Calculated properties

We ran transition-state theory on HSE06-D3(BJ)//r²SCAN+rVV10 with a CCSD(T) cluster correction on the etch step (*O)3SiF + CHF3(g) → (*O)2SiF2 + *OCHF2 (CHF3 breaking the Si-O back bond) on non-crystalline SiO2 bearing 4.1 fluorine atoms per nm² (cleavage of the 1.64 Å bond of the Si initially coordinated by F at 1.56 Å and O at 1.61, 1.62 and 1.64 Å, cell area 1.45 nm²) (remark: r2SCAN+rVV10 missed its lab check on barriers; a lower path may exist; one patch of a glass that a learned potential made; one site of one small amorphous model; the surface is metastable, as it has a lower form) and found that its log10 of the rate of crossing the barrier in s⁻¹ (from the gas at 1 Torr, per free site, 25 °C) is -47.1, its log10 of the rate of crossing the barrier in s⁻¹ (from the gas at 1 Torr, per free site, 250 °C) is -26.0, its log10 of the rate of crossing the barrier in s⁻¹ (from the gas at 1 Torr, per free site, 600 °C) is -14.6, its log10 of the rate constant of crossing the barrier in s⁻¹ (from the adsorbed state, 25 °C) is -41.3, its log10 of the rate constant of crossing the barrier in s⁻¹ (from the adsorbed state, 250 °C) is -18.4 and its log10 of the rate constant of crossing the barrier in s⁻¹ (from the adsorbed state, 600 °C) is -6.2.

When the etch step (*Ge)(*GeH)2Ge• + CHF3(g) → (*Ge)(*GeH)2GeF + CHF2(g) (the dangling bond taking F from CHF3) on H-terminated Ge(110) (one H per surface Ge atom) (A_cell = 1.36 nm²) is calculated with transition-state theory on HSE06-D3(BJ)//r²SCAN+rVV10 with a ωB97M-V cluster correction (remark: r2SCAN+rVV10 missed its lab check on barriers; semilocal DFT tends to lower or remove radicals' barriers), the log10 of the rate of crossing the barrier in s⁻¹ (from the gas at 1 Torr, per free site, 25 °C) is -25.5, the log10 of the rate of crossing the barrier in s⁻¹ (from the gas at 1 Torr, per free site, 250 °C) is -13.2, the log10 of the rate of crossing the barrier in s⁻¹ (from the gas at 1 Torr, per free site, 600 °C) is -6.4 and the log10 of the rate constant of crossing the barrier in s⁻¹ (from the adsorbed state, 25 °C) is -16.9.

We ran transition-state theory on HSE06-D3(BJ)//r²SCAN+rVV10 on the reaction PH3(g) + Cl* → PH2* + HCl(g) (exchange with a surface group; the molecule's H atom bonds to the surface group's Cl atom, and the rest of the molecule stays on the surface) at a surface Ga atom on otherwise bare GaSb(110) (H adsorbed on a neighbouring Sb atom, 1.58 nm² slab cell) (remark: not checked against measurements; the products lie above the transition state; the saddle may be that of another motion) and found that its log10 of the rate of crossing the barrier in s⁻¹ (from the gas at 1 Torr, per free site, 400 °C) is 2.5, its log10 of the rate of crossing the barrier in s⁻¹ (from the gas at 1 Torr, per free site, 550 °C) is 2.7, its log10 of the rate of crossing the barrier in s⁻¹ (from the gas at 1 Torr, per free site, 700 °C) is 2.8, its log10 of the rate constant of crossing the barrier in s⁻¹ (from the adsorbed state, 400 °C) is 4.9, its log10 of the rate constant of crossing the barrier in s⁻¹ (from the adsorbed state, 550 °C) is 6.4 and its log10 of the rate constant of crossing the barrier in s⁻¹ (from the adsorbed state, 700 °C) is 7.5.

We ran transition-state theory on ωB97M-V//r²SCAN+rVV10 on the ligand transfer F* + SiH2Cl2 → Cl* + SiH2FCl, which hands Cl to a top Al atom (originally bonded to 3 O and 3 F) on α-Al2O3(0001) slab with a fluorinated surface holding 15.3 F per nm² (1.37 nm² slab cell) (remark: r2SCAN+rVV10 missed its lab check on barriers; a surface atom is also pulled from its site) and found that its log10 of the rate of crossing the barrier in s⁻¹ (from the gas at 1 Torr, per free site, 150 °C) is -31.3, its log10 of the rate of crossing the barrier in s⁻¹ (from the gas at 1 Torr, per free site, 250 °C) is -25.0, its log10 of the rate of crossing the barrier in s⁻¹ (from the gas at 1 Torr, per free site, 350 °C) is -20.7, its log10 of the rate constant of crossing the barrier in s⁻¹ (from the adsorbed state, 150 °C) is -23.3, its log10 of the rate constant of crossing the barrier in s⁻¹ (from the adsorbed state, 250 °C) is -16.6 and its log10 of the rate constant of crossing the barrier in s⁻¹ (from the adsorbed state, 350 °C) is -12.0.

When the etch step (*N)2(*NH)SiH + HCl(g) → (*N)2(*NH)SiCl + H2(g) (HCl replacing H) on (0001) face of β-Si3N4 carrying 6.0 Si–H and 6.0 NH per nm² (A_cell = 1.50 nm²) is calculated with transition-state theory on RPBE//r²SCAN+rVV10 (remark: r2SCAN+rVV10 missed its lab check on barriers), the log10 of the rate of crossing the barrier in s⁻¹ (from the gas at 1 Torr, per free site, 25 °C) is -23.4, the log10 of the rate of crossing the barrier in s⁻¹ (from the gas at 1 Torr, per free site, 250 °C) is -12.1 and the log10 of the rate of crossing the barrier in s⁻¹ (from the gas at 1 Torr, per free site, 600 °C) is -6.0.

We ran transition-state theory on RPBE//r²SCAN+rVV10 on the ligand transfer F* + B(OCH3)3 → OCH3* + BF(OCH3)2, which hands OCH3 to a top La atom (originally bonded to 9 F) on LaF3(0001) (1.33 nm² cell) (remark: r2SCAN+rVV10 missed its lab check on barriers; a higher saddle may lie on the way; a lower path may exist; the saddle covers only a later part of the step) and found that its log10 of the rate of crossing the barrier in s⁻¹ (from the gas at 1 Torr, per free site, 150 °C) is -18.4, its log10 of the rate of crossing the barrier in s⁻¹ (from the gas at 1 Torr, per free site, 250 °C) is -15.0 and its log10 of the rate of crossing the barrier in s⁻¹ (from the gas at 1 Torr, per free site, 350 °C) is -12.8.

We ran transition-state theory on r²SCAN+rVV10 on the ligand transfer Cl* + HBr → Br* + HCl, which hands Br to a top Hf atom (originally bonded to 4 O and 3 Cl) on chlorinated m-HfO2(-111) with 9.2 Cl/nm² (1.31 nm² slab cell) (remark: this method missed its lab check on barriers; a lower path may exist; includes the strain of a crowded layer) and found that its log10 of the rate of crossing the barrier in s⁻¹ (from the gas at 1 Torr, per free site, 150 °C) is -13.4, its log10 of the rate of crossing the barrier in s⁻¹ (from the gas at 1 Torr, per free site, 250 °C) is -10.4, its log10 of the rate of crossing the barrier in s⁻¹ (from the gas at 1 Torr, per free site, 350 °C) is -8.4, its log10 of the rate constant of crossing the barrier in s⁻¹ (from the adsorbed state, 150 °C) is -6.2, its log10 of the rate constant of crossing the barrier in s⁻¹ (from the adsorbed state, 250 °C) is -2.9 and its log10 of the rate constant of crossing the barrier in s⁻¹ (from the adsorbed state, 350 °C) is -0.6.

When the ligand transfer F* + Ga(CH3)3 → CH3* + GaF(CH3)2, which hands CH3 to a top Zr atom (originally bonded to 5 F and 3 O) on fluorinated monoclinic ZrO2(-111) surface at a F coverage of 18.0 nm⁻² (1.33 nm² slab cell) is calculated with transition-state theory on RPBE//r²SCAN+rVV10 (remark: r2SCAN+rVV10 missed its lab check on barriers; a lower path may exist; the starting site has a lower form; the surface is metastable, as it has a lower form), the log10 of the rate of crossing the barrier in s⁻¹ (from the gas at 1 Torr, per free site, 150 °C) is -15.2, the log10 of the rate of crossing the barrier in s⁻¹ (from the gas at 1 Torr, per free site, 250 °C) is -12.4 and the log10 of the rate of crossing the barrier in s⁻¹ (from the gas at 1 Torr, per free site, 350 °C) is -10.5.